First-principles data

B2 NiMn (Pm-3m) by r2SCAN => density of states within about 0.2 eV of the Fermi level 0.490 states/eV per atom, mean Fermi velocity 4.808 10⁵ m/s, spin polarisation near the Fermi level -38.65 %, largest spin moment on one atom 3.841 μB
ordered Zn0.5Cd0.5WO3 (R32), -4.5% biaxial strain parallel to (0001) by RPBE => density of states within about 0.2 eV of the Fermi level 0.479 states/eV per atom
NbWC (P3m1) by r2SCAN => density of states within about 0.2 eV of the Fermi level 0.344 states/eV per atom, mean Fermi velocity 6.646 10⁵ m/s
TiZrVSi6 (P2) by LDA => density of states within about 0.2 eV of the Fermi level 0.358 states/eV per atom
ordered Zr0.5Ti0.5N (R-3m), -1.5% biaxial strain parallel to (0001) by PBEsol => density of states within about 0.2 eV of the Fermi level 0.337 states/eV per atom, energy relative to the unstrained cell 7.505 meV/atom, mean in-plane stress, positive in tension -7.691 GPa
CsCl-type ruthenium monosilicide, uniaxial ε_[001] = -4.5%, ε_⊥ = 0 by RPBE (remark: doubtful) => density of states within about 0.2 eV of the Fermi level 0.122 states/eV per atom
MoPt (P-3m1), in the unit cell of MoRu by PBEsol => density of states within about 0.2 eV of the Fermi level 1.111 states/eV per atom
ZnCo3C (Pm-3m), on the lattice of MgCo3C by PBEsol => density of states within about 0.2 eV of the Fermi level 0.846 states/eV per atom, spin polarisation near the Fermi level -58.50 %, largest spin moment on one atom 0.387 μB
CrPtS4 (P2/m), +2% biaxial strain parallel to (100) by rVV10 => density of states within about 0.2 eV of the Fermi level 0.435 states/eV per atom, spin polarisation near the Fermi level 35.72 %, largest spin moment on one atom 2.422 μB, energy relative to the unstrained cell 6.882 meV/atom, mean in-plane stress, positive in tension 3.011 GPa
ordered Sn0.125Si0.375Ge0.5 (R3m), -0.75% biaxial strain parallel to (0001) by PBE => density of states within about 0.2 eV of the Fermi level 0.066 states/eV per atom, energy relative to the unstrained cell 1.414 meV/atom, mean in-plane stress, positive in tension -1.136 GPa
Au3Ag3Sn2 (P-6m2) by LDA (remark: doubtful) => density of states within about 0.2 eV of the Fermi level 0.261 states/eV per atom
In4BP3As2 (R3m) by PBE => density of states within about 0.2 eV of the Fermi level 0.057 states/eV per atom
tetragonal WSi2 (I4/mmm), -3% uniaxial strain along [100], other dimensions held by rev-vdW-DF2 => density of states within about 0.2 eV of the Fermi level 0.113 states/eV per atom, energy relative to the unstrained cell 17.14 meV/atom, uniaxial stress, positive in tension -13.75 GPa
TiSi (Cmmm) by r2SCAN => density of states within about 0.2 eV of the Fermi level 0.542 states/eV per atom
EuNb2O6 (P4/mmm), uniaxial ε_[001] = +2%, ε_⊥ = 0 by PBEsol (remark: doubtful) => density of states within about 0.2 eV of the Fermi level 0.562 states/eV per atom, spin polarisation near the Fermi level 79.89 %
La3ScBr3 (Pm-3m), on the lattice of La3GaBr3 by PBE => density of states within about 0.2 eV of the Fermi level 1.302 states/eV per atom
Zr2CN (C2/m) by LDA => density of states within about 0.2 eV of the Fermi level 0.265 states/eV per atom
HfZrPdAl (F-43m) by r2SCAN => density of states within about 0.2 eV of the Fermi level 1.517 states/eV per atom, mean Fermi velocity 2.350 10⁵ m/s
CrFeRh4Ge2 (R-3m) by r2SCAN => density of states within about 0.2 eV of the Fermi level 0.697 states/eV per atom, spin polarisation near the Fermi level -12.65 %, largest spin moment on one atom 3.408 μB
Mo3CoPt2Si3 (P3m1) by PBE => density of states within about 0.2 eV of the Fermi level 0.433 states/eV per atom
CoNi6Cu (P4/mmm), +1.6% uniaxial strain along [001], other dimensions held by PBEsol => density of states within about 0.2 eV of the Fermi level 1.189 states/eV per atom, spin polarisation near the Fermi level -71.98 %, largest spin moment on one atom 1.845 μB, energy relative to the unstrained cell 2.053 meV/atom
Ni2Cu3Al3 (P4mm), pressurized to 15 GPa by PBEsol => density of states within about 0.2 eV of the Fermi level 0.365 states/eV per atom
ordered VSi0.5Ge0.5 (Pmmm) by PBE => density of states within about 0.2 eV of the Fermi level 0.704 states/eV per atom, mean Fermi velocity 4.064 10⁵ m/s
Hg2AuBi (F-43m), pressurized to 1.5 GPa by PBE => density of states within about 0.2 eV of the Fermi level 0.526 states/eV per atom, mean Fermi velocity 7.871 10⁵ m/s
tin antimonide (P4/mmm), under uniaxial strain of -0.75% in the [110] direction by WC => density of states within about 0.2 eV of the Fermi level 0.541 states/eV per atom, energy relative to the unstrained cell 0.162 meV/atom, uniaxial stress, positive in tension -0.131 GPa
La2CoCuSb4 (P-4m2) by PBE => density of states within about 0.2 eV of the Fermi level 0.695 states/eV per atom, spin polarisation near the Fermi level -36.41 %, largest spin moment on one atom 1.013 μB
TaReS3Te (P3m1) by vdW-DF2 => density of states within about 0.2 eV of the Fermi level 0.930 states/eV per atom
CoGe2NiSi4 (Pm), in the unit cell of CoPt2NiSi4 by PBE => density of states within about 0.2 eV of the Fermi level 0.461 states/eV per atom
Ta2NbPC2 (Pm) by PBEsol => density of states within about 0.2 eV of the Fermi level 0.580 states/eV per atom
ordered HfW0.5Mo0.5N2 (C2/m) by PBEsol => density of states within about 0.2 eV of the Fermi level 0.243 states/eV per atom
ordered Ge0.5Si1.5C3 (R3m), pressurized to 1.5 GPa by GFN1-xTB (tight binding) => density of states within about 0.2 eV of the Fermi level 0.163 states/eV per atom
Ti2ZrWSi4 (Pm) by PBE => density of states within about 0.2 eV of the Fermi level 0.542 states/eV per atom